Simulation summary

Within DFT (PBEsol), Sc2MnPt9 (space group No. 139) (I4/mmm ordering, 67% unlike pairs) (remark: not the ground state) is found to have a N(E) within ~0.4 eV of EF of 0.756 states/eV per atom, a spin polarisation in the vicinity of the Fermi level of 22.77 %, a Hill-averaged shear modulus GH of 101.3 GPa, an E_VRH of 265.2 GPa, a highest phonon frequency at q = 0 for the cell used in the calculation of 258.0 1/cm and a maximum spin magnetic moment on a single atom of 3.805 Bohr magnetons. Within r²SCAN+rVV10, InB2N3 (space group P63/m) (at 3 GPa) is found to have an electron effective mass of 0.28 m_e.